Simulation summary

r²SCAN+rVV10 run on Np3PbCs3S8 (R-3m) finished: electronic DOS at the Fermi energy = 0.30 per eV per atom